Relaxed structures from a DFT study of these cases:
- an As dangling bond (backed by two Ga and one Al) with added Cl near the interface of Al2O3 on As-terminated GaAs(001)
- an As dangling bond (backed by two Ga and one Al) near the interface of Al2O3 on As-terminated GaAs(001)

They can include metastable forms and reference structures, such as a clean host or a free molecule. Learned potentials proposed many of the starting structures, and made any amorphous part.

A periodic cell (Al56As56ClGa48H3O78), relaxed in r2SCAN:
242
Lattice="11.3358 0 0 0 11.3358 0 -0.0883 -0.3394 31.3893" pbc="T T T"
As 9.621 3.487 0.028
As 3.603 3.626 0.347
As 7.549 7.369 0.292
As 0.886 0.425 0.378
As 1.99 7.39 0.635
As 10.367 10.034 0.588
As 4.861 10.195 0.749
As 6.595 0.652 0.908
Ga 8.636 5.354 1.383
Ga 11.21 2.603 1.604
Ga 5.417 2.76 1.761
Ga 2.879 5.434 1.835
Ga 5.958 8.267 1.907
Ga 2.788 11.109 1.906
Ga 0.204 8.272 2.05
Ga 8.634 11.029 2.083
As 7.123 4.064 3.015
As 1.362 3.975 3.142
As 9.938 6.758 3.107
As 4.379 6.862 3.204
As 4.177 1.254 3.298
As 9.991 1.261 3.304
As 7.21 9.634 3.464
As 1.528 9.712 3.454
Ga 8.463 2.664 4.587
Ga -0.012 5.376 4.595
Ga 5.769 5.41 4.59
Ga 2.768 2.659 4.68
Ga 8.633 8.14 4.713
Ga 2.945 8.191 4.719
Ga 5.662 11.128 4.683
Ga 0.035 11.152 4.752
As 7.106 1.208 6.046
As 4.285 4.038 6.028
As 1.446 6.768 6.036
As 1.445 1.21 6.146
As 9.903 4.01 6.06
As 7.138 6.785 6.095
As 9.988 9.642 6.093
As 4.298 9.671 6.106
Ga -0.021 2.593 7.506
Ga 5.67 2.6 7.459
Ga 2.862 5.4 7.49
Ga 8.524 5.385 7.526
Ga 0.066 8.208 7.475
Ga 5.718 8.238 7.49
Ga 2.86 11.078 7.521
Ga 8.519 11.074 7.459
As 9.92 1.142 8.905
As 4.289 1.172 8.898
As 1.428 3.983 8.905
As 7.085 3.972 8.911
As 4.275 6.831 8.896
As 9.957 6.818 8.893
As 1.445 9.624 8.902
As 7.12 9.657 8.899
Ga 8.491 2.546 10.326
Ga 2.844 2.556 10.319
Ga 0.002 5.385 10.319
Ga 5.682 5.41 10.312
Ga 2.851 8.221 10.335
Ga 8.528 8.216 10.309
Ga -0.005 11.016 10.3
Ga 5.705 11.087 10.312
As 1.423 1.091 11.684
As 4.265 4.002 11.715
As 9.874 4.001 11.726
As 1.425 6.772 11.734
As 7.119 6.795 11.738
As 9.906 9.617 11.746
As 4.274 9.669 11.703
As 7.12 1.126 11.771
Ga 11.275 2.491 13.021
Ga 5.71 2.615 13.116
Ga 11.286 8.134 13.125
Ga 5.708 8.264 13.085
Ga 2.855 11.056 13.147
Ga 2.829 5.36 13.175
Ga 8.517 11.02 13.223
Ga 8.471 5.375 13.251
As 1.381 3.809 14.438
As 9.975 1.126 14.548
As 4.277 1.234 14.491
As 4.316 6.856 14.505
As 1.403 9.538 14.462
As 7.056 9.58 14.622
As 7.057 3.931 14.69
As 9.926 6.77 14.674
Ga 5.674 -0.166 15.905
Ga 11.24 5.067 15.905
Ga 2.846 8.213 15.915
Ga 0.129 11.006 15.911
Ga 2.81 2.529 16.001
Ga 5.502 5.345 16.027
Ga 8.546 2.456 16.081
Ga 8.55 8.256 16.13
As 1.927 6.102 17
As 3.719 10.222 17.149
As 9.597 10.171 17.153
As 1.867 0.633 17.402
As 3.709 4.385 17.441
As 7.045 1.051 17.543
As 10.15 3.601 17.491
As 7.063 6.698 17.505
H 5.946 2.136 17.71
H 1.44 6.341 18.412
Al 8.691 5.184 18.579
Al 10.019 9.798 19.415
Al 4.225 10.214 19.501
O 9.718 6.074 19.696
Al 6.374 7.352 19.727
O 10.879 8.285 19.96
O 5.04 8.682 20.02
O 5.3 0.239 20.086
O 8.166 4.286 20.128
O 8.381 10.075 20.109
O 2.214 7.444 20.241
O 2.554 10.262 20.166
Al 7.251 0.073 20.289
O 2.706 1.943 20.264
Al 1.458 0.523 20.401
O 5.452 3.194 20.397
O 5.109 6.208 20.45
Al 1.172 9.025 20.395
O 0.043 10.606 20.415
O 8.244 1.545 20.551
Al 4.422 1.741 20.564
O 0.237 1.912 20.595
O 0.329 4.58 20.615
Al 3.92 7.5 20.714
Al 7.222 3.011 20.782
O 2.814 4.637 20.803
Al 1.517 5.863 20.783
O 7.719 7.691 20.806
Al 1.508 3.219 20.935
Al 9.861 4.709 20.918
Al 9.571 7.375 20.925
Al 4.567 4.642 21.11
Al 9.967 1.604 21.275
Al 7.843 9.182 21.871
O 9.672 3.213 22.053
O 9.582 8.854 22.148
O 7.18 10.868 22.111
O 9.705 6.002 22.171
O 1.05 9.004 22.173
O 1.743 0.566 22.276
O 4.374 1.638 22.333
Al 10.916 10.068 22.383
O 10.124 0.349 22.493
O 1.281 6.316 22.502
O 3.739 7.653 22.451
O 6.978 2.828 22.56
O 4.821 4.454 22.828
O 1.444 3.389 22.886
O 4.109 10.186 22.94
Al 3.375 0.335 23.01
Al 2.042 7.848 23.026
O 6.642 8.479 23.171
Al 4.901 8.755 23.281
Al 5.416 2.56 23.423
Al 8.534 2.993 23.388
Al 1.314 1.741 23.567
Al 7.474 0.17 23.745
Al 1.26 5.006 23.697
Al 9.477 5.875 23.892
O 8.605 1.489 24.222
O 11.168 10.256 24.19
O 8.415 4.449 24.312
O 5.979 0.882 24.365
O 8.702 7.343 24.441
Al 10.012 0.341 24.52
O 2.718 1.077 24.488
O 2.736 5.563 24.55
O 8.615 10.354 24.548
O -0.065 1.721 24.607
Al 4.558 5.001 24.556
O 11.042 5.308 24.635
O 2.024 8.402 24.689
Al 6.704 7.612 24.819
O 4.929 3.27 24.934
O 6.221 5.88 24.985
O 4.889 8.191 24.953
Al 9.081 8.832 25.332
Al 0.741 9.447 25.405
Al 7.416 4.808 25.779
Al 3.448 8.948 25.837
Al 5.587 0.314 26.002
O 4.224 10.542 25.959
Al 2.828 0.482 26.17
Al 2.711 6.001 26.339
O 7.539 8.467 26.265
O 10.686 8.68 26.297
Al -0.065 1.894 26.389
O 1.885 10.281 26.386
O 10.26 0.416 26.489
O 4.104 4.982 26.468
Al 10.761 5.063 26.475
O 8.88 5.546 26.525
Al 4.686 3.334 26.713
O 4.426 1.469 26.832
O 1.672 1.795 26.799
O 6.962 0.009 26.942
O 10.539 3.383 26.912
O 1.123 5.536 26.886
O 6.501 3.775 26.953
O 3.14 7.624 26.999
Al 7.674 8.359 27.993
Al 11.073 8.609 28.118
Al 10.28 0.212 28.264
Al 8.76 5.598 28.293
O 3.729 3.103 28.436
O 10.496 5.479 28.418
Al 1.693 2.293 28.53
O 7.375 6.689 28.483
O 9.365 8.543 28.64
Al 6.913 0.067 28.662
Al 4.418 1.345 28.735
O 11.146 1.686 28.671
Al 6.773 3.522 28.724
O 0.998 7.539 28.669
O 0.168 10.266 28.667
O 8.455 3.966 28.838
Al 0.99 5.648 28.781
Al 2.907 7.641 28.815
Al 10.472 3.442 28.946
O 5.109 -0.288 28.998
O 6.205 1.882 28.992
O 0.983 3.817 29.023
O 8.77 -0.076 29.14
O 2.633 0.848 29.071
O 2.826 5.82 29.099
O 7.057 9.475 29.234
O 4.794 7.729 29.327
O 2.916 9.395 29.348
O 5.639 4.819 29.404
Al 3.874 4.452 29.639
Al 1.722 10.696 29.556
Al 4.718 9.497 29.746
Al 6.079 6.533 29.757
Al 8.752 9.629 30.015
H 6.877 0.462 30.837
Cl 0.249 5.798 31.053

A periodic cell (Al56As56ClGa48H3O78, charge -1, net moment 1 μB), relaxed in r2SCAN:
242
Lattice="11.3358 0 0 0 11.3358 0 -0.0883 -0.3394 31.3893" pbc="T T T"
As 9.66 3.461 0.024
As 7.54 7.297 0.278
As 1.078 0.499 0.413
As 3.629 3.639 0.354
As 10.353 10.083 0.505
As 1.994 7.409 0.608
As 4.928 10.194 0.722
As 6.643 0.665 0.882
Ga 8.643 5.319 1.368
Ga 11.312 2.566 1.543
Ga 5.462 2.758 1.742
Ga 2.913 5.471 1.825
Ga 5.997 8.265 1.887
Ga 2.903 11.162 1.889
Ga 0.174 8.353 1.961
Ga 8.676 11.017 2.02
As 7.159 4.05 3.022
As 1.401 3.986 3.121
As 9.976 6.769 3.068
As 4.414 6.876 3.203
As 4.261 1.27 3.32
As 10.036 1.258 3.261
As 7.252 9.643 3.439
As 1.579 9.725 3.392
Ga 8.519 2.647 4.565
Ga 0.02 5.39 4.56
Ga 5.806 5.417 4.575
Ga 2.81 2.671 4.659
Ga 8.676 8.144 4.676
Ga 2.962 8.211 4.69
Ga 5.723 11.126 4.682
Ga 0.085 11.153 4.699
As 7.162 1.208 6.048
As 4.322 4.046 6.022
As 9.942 4.017 6.041
As 1.478 6.777 6.02
As 1.479 1.215 6.121
As 7.178 6.797 6.077
As 10.033 9.65 6.066
As 4.329 9.676 6.093
Ga 5.71 2.603 7.442
Ga 8.568 11.072 7.446
Ga 0.016 2.599 7.482
Ga 2.894 5.41 7.472
Ga 8.558 5.391 7.503
Ga 0.098 8.216 7.452
Ga 5.751 8.245 7.47
Ga 2.892 11.088 7.499
As 9.959 1.149 8.896
As 4.321 1.179 8.888
As 1.46 3.99 8.894
As 7.118 3.981 8.9
As 4.307 6.839 8.886
As 9.988 6.825 8.881
As 1.475 9.633 8.889
As 7.155 9.661 8.889
Ga 2.874 2.563 10.305
Ga 8.523 2.552 10.31
Ga 0.03 5.391 10.303
Ga 5.712 5.416 10.299
Ga 2.879 8.23 10.319
Ga 8.557 8.219 10.296
Ga 0.027 11.022 10.29
Ga 5.736 11.091 10.296
As 1.452 1.099 11.679
As 4.292 4.009 11.709
As 9.902 4.008 11.719
As 1.45 6.78 11.725
As 7.146 6.802 11.733
As 9.932 9.624 11.739
As 4.301 9.677 11.696
As 7.148 1.133 11.761
Ga -0.036 2.496 13.013
Ga 5.735 2.619 13.107
Ga -0.027 8.14 13.116
Ga 5.733 8.27 13.076
Ga 2.881 11.062 13.139
Ga 2.851 5.367 13.165
Ga 8.496 5.381 13.242
Ga 8.54 11.026 13.213
As 1.401 3.817 14.435
As 9.996 1.133 14.544
As 4.301 1.24 14.487
As 4.337 6.863 14.498
As 1.424 9.546 14.457
As 7.076 9.588 14.619
As 7.078 3.939 14.685
As 9.946 6.778 14.672
Ga 5.692 -0.161 15.905
Ga 11.258 5.074 15.903
Ga 2.867 8.22 15.909
Ga 0.148 11.014 15.906
Ga 2.829 2.533 15.993
Ga 5.52 5.351 16.02
Ga 8.563 2.462 16.077
Ga 8.565 8.263 16.127
As 1.949 6.107 16.996
As 3.732 10.229 17.151
As 9.616 10.175 17.153
As 1.883 0.642 17.398
As 3.729 4.388 17.437
As 7.06 1.058 17.544
As 10.159 3.613 17.491
As 7.069 6.707 17.509
H 5.961 2.144 17.706
H 1.469 6.351 18.408
Al 8.691 5.186 18.583
Al 10.011 9.803 19.421
Al 4.215 10.221 19.508
O 9.712 6.075 19.705
Al 6.361 7.356 19.729
O 10.867 8.287 19.966
O 5.027 8.687 20.024
O 5.291 0.247 20.089
O 8.161 4.285 20.128
O 8.37 10.077 20.106
O 2.199 7.444 20.248
O 2.542 10.265 20.171
Al 7.243 0.076 20.297
O 2.692 1.943 20.274
Al 1.446 0.525 20.423
O 5.443 3.2 20.401
Al 1.158 9.028 20.405
O 0.036 10.608 20.418
O 5.093 6.215 20.451
O 8.233 1.548 20.559
Al 4.41 1.747 20.57
O 0.224 1.914 20.604
O 0.318 4.581 20.628
Al 3.906 7.508 20.723
Al 7.214 3.016 20.79
O 2.802 4.635 20.811
Al 1.507 5.863 20.799
O 7.705 7.694 20.81
Al 9.851 4.711 20.929
Al 9.559 7.378 20.931
Al 1.495 3.218 20.955
Al 4.557 4.648 21.115
Al 9.956 1.604 21.289
Al 7.826 9.18 21.881
O 9.659 3.215 22.062
O 9.567 8.856 22.148
O 7.171 10.869 22.114
O 9.691 6.006 22.177
O 1.034 9.004 22.18
O 1.727 0.572 22.29
O 4.357 1.65 22.336
Al 10.9 10.066 22.403
O 10.113 0.346 22.5
O 1.268 6.316 22.514
O 3.719 7.661 22.458
O 6.967 2.836 22.565
O 4.812 4.47 22.83
O 1.427 3.388 22.904
O 4.104 10.199 22.916
Al 3.364 0.346 23.02
Al 2.024 7.849 23.043
O 6.62 8.482 23.171
Al 4.879 8.767 23.289
Al 5.404 2.566 23.428
Al 8.523 2.995 23.401
Al 1.293 1.74 23.596
Al 1.248 5.009 23.718
Al 7.462 0.171 23.752
Al 9.466 5.882 23.902
O 8.591 1.488 24.227
O 11.146 10.245 24.205
O 8.403 4.456 24.315
O 5.961 0.89 24.354
O 8.692 7.354 24.438
O 2.708 1.077 24.497
O 8.597 10.349 24.549
Al 9.994 0.335 24.553
O 11.251 1.709 24.635
Al 4.543 5.012 24.563
O 11.028 5.315 24.641
O 2.724 5.573 24.561
O 2.003 8.409 24.701
Al 6.682 7.62 24.822
O 4.901 3.277 24.929
O 6.209 5.888 24.982
O 4.866 8.201 24.957
Al 9.066 8.832 25.349
Al 0.717 9.445 25.432
Al 7.406 4.821 25.784
Al 3.423 8.959 25.856
Al 5.567 0.326 25.993
O 4.208 10.552 25.953
Al 2.81 0.493 26.188
O 7.514 8.466 26.259
O 10.665 8.68 26.321
Al 11.238 1.882 26.436
Al 2.702 6.006 26.365
O 1.874 10.286 26.391
O 10.233 0.39 26.5
O 4.103 4.993 26.468
Al 10.746 5.067 26.487
O 8.868 5.561 26.526
Al 4.675 3.342 26.711
O 4.416 1.483 26.819
O 1.656 1.818 26.78
O 6.951 0.022 26.914
O 10.504 3.388 26.905
O 6.495 3.772 26.935
O 1.109 5.537 26.886
O 3.121 7.633 27.013
Al 7.64 8.339 27.987
Al 11.039 8.607 28.164
Al 10.249 0.179 28.288
Al 8.748 5.605 28.301
O 3.695 3.105 28.426
O 10.483 5.491 28.416
Al 1.711 2.307 28.512
O 7.341 6.669 28.468
Al 6.897 0.068 28.636
O 11.119 1.675 28.625
O 9.316 8.537 28.642
Al 4.41 1.349 28.724
Al 6.767 3.522 28.71
O 0.98 7.537 28.687
O 0.166 10.263 28.69
O 8.445 3.969 28.834
Al 0.973 5.646 28.788
Al 2.895 7.644 28.844
O 5.101 -0.275 28.978
O 2.636 0.839 28.999
O 6.191 1.889 28.968
Al 10.453 3.426 28.951
O 0.961 3.808 29.006
O 8.717 -0.115 29.127
O 2.811 5.808 29.076
O 6.962 9.446 29.195
O 4.776 7.701 29.33
O 2.937 9.402 29.345
O 5.619 4.8 29.368
Al 3.861 4.45 29.639
Al 1.744 10.706 29.572
Al 4.772 9.484 29.715
Al 6.055 6.503 29.762
Al 8.646 9.585 30.069
H 6.914 0.514 30.815
Cl 0.278 5.75 31.065

A periodic cell (Al56As56ClGa48H3O78), relaxed in HSE06:
242
Lattice="11.3358 0 0 0 11.3358 0 -0.0883 -0.3394 31.3893" pbc="T T T"
As 9.625 3.49 0.006
As 3.599 3.619 0.332
As 7.569 7.398 0.276
As 0.883 0.423 0.37
As 1.988 7.384 0.617
As 10.378 10.046 0.577
As 4.873 10.206 0.743
As 6.592 0.649 0.899
Ga 8.649 5.366 1.355
Ga 11.218 2.619 1.588
Ga 5.422 2.768 1.746
Ga 2.886 5.431 1.82
Ga 5.967 8.269 1.893
Ga 2.791 11.111 1.892
Ga 0.203 8.273 2.034
Ga 8.638 11.034 2.07
As 7.132 4.073 2.993
As 1.369 3.977 3.131
As 9.938 6.76 3.094
As 4.384 6.865 3.186
As 4.182 1.257 3.281
As 10 1.269 3.287
As 1.531 9.713 3.438
As 7.213 9.64 3.452
Ga 8.467 2.67 4.57
Ga -0.007 5.38 4.583
Ga 5.776 5.413 4.574
Ga 2.774 2.659 4.671
Ga 8.637 8.144 4.702
Ga 2.951 8.193 4.705
Ga 5.664 11.133 4.67
Ga 0.038 11.157 4.737
As 7.112 1.213 6.034
As 4.292 4.042 6.016
As 9.908 4.013 6.049
As 1.452 6.772 6.026
As 1.449 1.212 6.137
As 7.142 6.788 6.084
As 9.992 9.647 6.083
As 4.303 9.675 6.095
Ga -0.017 2.596 7.499
Ga 5.676 2.605 7.45
Ga 2.868 5.403 7.482
Ga 8.529 5.389 7.519
Ga 0.072 8.213 7.466
Ga 5.723 8.242 7.482
Ga 2.865 11.081 7.513
Ga 8.523 11.079 7.451
As 9.925 1.146 8.9
As 4.295 1.176 8.892
As 1.434 3.987 8.899
As 7.091 3.975 8.906
As 4.28 6.835 8.891
As 9.964 6.822 8.887
As 1.45 9.628 8.898
As 7.126 9.661 8.893
Ga 2.85 2.56 10.316
Ga 8.497 2.551 10.325
Ga 0.008 5.389 10.316
Ga 5.688 5.414 10.309
Ga 2.856 8.225 10.334
Ga 8.535 8.221 10.304
Ga 0 11.021 10.298
Ga 5.71 11.092 10.309
As 1.429 1.096 11.684
As 4.271 4.006 11.715
As 9.88 4.007 11.727
As 1.432 6.775 11.735
As 7.129 6.798 11.736
As 9.911 9.622 11.746
As 4.278 9.676 11.703
As 7.127 1.128 11.772
Ga 11.281 2.497 13.023
Ga 5.717 2.618 13.118
Ga 11.29 8.138 13.125
Ga 5.719 8.271 13.079
Ga 2.837 5.364 13.179
Ga 8.523 11.024 13.229
Ga 2.86 11.062 13.153
Ga 8.477 5.38 13.256
As 1.388 3.814 14.444
As 4.284 1.238 14.499
As 4.331 6.861 14.5
As 1.407 9.543 14.466
As 9.984 1.13 14.556
As 7.063 9.583 14.628
As 7.066 3.931 14.696
As 9.931 6.778 14.681
Ga 5.681 -0.165 15.912
Ga 11.243 5.074 15.91
Ga 2.856 8.213 15.906
Ga 0.131 11.006 15.922
Ga 2.815 2.533 16.006
Ga 5.513 5.35 16.024
Ga 8.555 2.456 16.096
Ga 8.556 8.262 16.141
As 1.948 6.104 16.985
As 3.71 10.232 17.145
As 9.572 10.205 17.158
As 1.881 0.629 17.407
As 3.712 4.399 17.434
As 10.164 3.604 17.503
As 7.072 6.695 17.511
As 7.049 1.051 17.558
H 5.951 2.137 17.725
H 1.492 6.385 18.396
Al 8.699 5.183 18.584
Al 10.015 9.803 19.418
Al 4.218 10.214 19.497
O 9.721 6.075 19.704
Al 6.368 7.351 19.73
O 10.872 8.292 19.954
O 5.028 8.675 20.008
O 5.294 0.236 20.086
O 8.174 4.285 20.13
O 8.377 10.077 20.111
O 2.205 7.434 20.25
O 2.546 10.254 20.163
Al 7.254 0.079 20.283
O 2.709 1.941 20.271
Al 1.462 0.521 20.409
O 5.457 3.193 20.404
Al 1.164 9.023 20.399
O 0.043 10.605 20.421
O 5.103 6.208 20.456
O 8.25 1.547 20.554
Al 4.425 1.739 20.569
O 0.242 1.91 20.601
O 0.335 4.58 20.625
Al 3.914 7.499 20.713
Al 7.231 3.012 20.784
O 2.817 4.63 20.813
Al 1.524 5.855 20.805
O 7.713 7.697 20.804
Al 1.51 3.214 20.946
Al 9.864 4.713 20.922
Al 9.565 7.379 20.925
Al 4.57 4.639 21.117
Al 9.971 1.606 21.28
Al 7.843 9.189 21.863
O 9.672 3.215 22.051
O 9.579 8.856 22.141
O 7.184 10.871 22.107
O 9.706 6.006 22.173
O 1.042 8.998 22.173
O 1.753 0.568 22.278
O 4.38 1.639 22.336
O 3.74 7.663 22.447
Al 10.912 10.068 22.377
O 10.129 0.35 22.494
O 1.289 6.315 22.515
O 6.983 2.831 22.558
O 4.824 4.449 22.832
O 1.443 3.388 22.892
O 4.104 10.187 22.947
Al 3.383 0.34 23.014
Al 2.047 7.853 23.022
O 6.643 8.486 23.17
Al 4.904 8.762 23.281
Al 5.423 2.566 23.42
Al 8.537 2.996 23.385
Al 1.318 1.739 23.565
Al 7.483 0.175 23.738
Al 1.265 5.004 23.704
Al 9.48 5.874 23.895
O 8.613 1.492 24.213
O 11.166 10.252 24.184
O 8.416 4.45 24.309
O 5.988 0.882 24.359
O 8.71 7.346 24.44
Al 10.016 0.34 24.513
O 2.721 1.082 24.485
O 8.621 10.361 24.543
O -0.058 1.715 24.606
Al 4.566 4.998 24.561
O 11.044 5.301 24.635
O 2.741 5.555 24.552
O 2.027 8.404 24.683
Al 6.71 7.62 24.815
O 4.954 3.274 24.935
O 6.227 5.889 24.982
O 4.896 8.2 24.951
Al 9.089 8.837 25.322
Al 0.746 9.449 25.395
Al 7.418 4.815 25.774
Al 3.449 8.955 25.828
Al 5.588 0.319 25.994
O 4.225 10.549 25.952
Al 2.833 0.481 26.164
Al 2.718 6 26.337
O 7.553 8.471 26.259
O 10.693 8.688 26.29
Al -0.059 1.889 26.384
O 1.896 10.277 26.371
O 10.266 0.42 26.49
O 4.111 4.981 26.456
Al 10.768 5.054 26.473
O 8.89 5.537 26.518
Al 4.7 3.338 26.712
O 4.428 1.471 26.821
O 1.673 1.784 26.8
O 6.958 0.011 26.933
O 10.554 3.376 26.915
O 1.129 5.535 26.877
O 6.508 3.789 26.952
O 3.146 7.626 26.988
Al 7.692 8.362 27.985
Al 11.083 8.616 28.108
Al 10.287 0.215 28.261
Al 8.765 5.59 28.283
O 3.769 3.11 28.424
O 10.502 5.468 28.41
Al 1.676 2.277 28.53
O 7.392 6.694 28.474
Al 6.917 0.068 28.648
O 9.379 8.551 28.632
Al 4.43 1.352 28.721
O 11.155 1.685 28.677
Al 6.773 3.528 28.721
O 1.005 7.54 28.653
O 0.178 10.271 28.661
O 8.451 3.971 28.839
Al 1.001 5.648 28.764
Al 2.912 7.645 28.803
Al 10.488 3.45 28.944
O 5.116 -0.283 28.995
O 6.216 1.883 28.98
O 0.999 3.815 29.014
O 8.775 -0.072 29.129
O 2.643 0.856 29.07
O 2.835 5.823 29.081
O 7.072 9.48 29.218
O 4.799 7.738 29.32
O 2.919 9.398 29.342
O 5.65 4.833 29.41
Al 3.885 4.456 29.626
Al 1.73 10.701 29.551
Al 6.091 6.547 29.747
Al 4.718 9.504 29.739
Al 8.759 9.636 30.002
H 6.868 0.474 30.83
Cl 0.264 5.811 31.028
